Computed values

trigonal V2PdAuS4 (space group #164), In_V defect, 1-in-8 replacement
functional: PET-OMat-S (machine-learned potential)
remark: doubtful: the cell isn't fully relaxed
substitution energy E_sub: 4.34 eV

Ca2Cu4ZnGe3 (space group P-4m2), Al substituting for Zn, 1 in 4
functional: HSE
substitution energy E_sub: -0.28 eV

orthorhombic Ta2Ge (space group #62), Al_Ge defect, 1-in-8 replacement
functional: r²SCAN
lattice parameter along the a axis: 6.823 Å
length of lattice vector b: 3.513 Å
lattice parameter c: 8.461 Å
mean dopant–neighbour distance over the 9 closest atoms: 2.712 Å
volumetric strain based on volume per atom: 0.226 %

MgNi4P2 (space group R-3m), (10-11) surface, 9.7 Å film
functional: HSE
DOS near E_F (about ±0.2 eV): 0.388 states/eV per atom

hexagonal TlBr (space group #194), Zn_Tl defect, 1-in-18 replacement
functional: r²SCAN
cell spin magnetic moment: 1 μ_B
maximum local spin moment: 0.188 μ_B

PaP2 (space group P4/nmm), Y substituting for Pa, 1 in 8
functional: r²SCAN+SOC
remark: doubtful
DOS near E_F (about ±0.4 eV): 0.659 states/eV per atom

monoclinic Hf2RuSi2 (010) surface (space group #12), film thickness 8.0 Å
functional: r²SCAN
DOS near E_F (about ±0.2 eV): 0.722 states/eV per atom

Mg3RhCu2 (space group P4/mmm), (110) surface, 4.4 Å film
functional: r²SCAN
mean nearest-neighbour (NN) spacing: 2.601 Å
slab thickness between the outermost nuclei: 3.085 Å
shortest interatomic distance d_min: 2.576 Å

Sr2Ca2Mg (space group I4/mmm), (110) surface, 5.9 Å film
functional: r²SCAN+SOC
surface energy per unit area: 0.45 J/m²

NbAu2Zn3 (space group P4/mmm), (101) surface, 8.3 Å film
functional: r²SCAN
mean nearest-neighbour (NN) spacing: 2.634 Å
slab thickness between the outermost nuclei: 7.628 Å
shortest interatomic distance d_min: 2.595 Å

Hf2ZrN (space group Cmmm)
functional: GGA-PBEsol
remark: without LO-TO splitting
maximum zone-center phonon frequency (no LO-TO splitting): 633 cm^-1

rhombohedral CdIn4P4Se (11-20) surface (space group #160), film thickness 8.4 Å
functional: HSE12
ionisation energy: 5.88 eV

monoclinic AuSbTe (space group #15)
functional: HSE
shortest interatomic distance d_min: 2.703 Å

Hf4TaN4 (space group I4/m), (001) surface, 4.5 Å film
functional: PET-OMat-S (machine-learned potential)
surface energy per unit area: 1.38 J/m²

Cd3Hg2Se2Te3 (space group Cm)
functional: Stillinger-Weber (force field)
mean atomic volume: 31.4 Å³ per atom

tetragonal In (space group #139), Ga_In defect, 1-in-32 replacement
functional: r²SCAN
substitution energy E_sub: 0.26 eV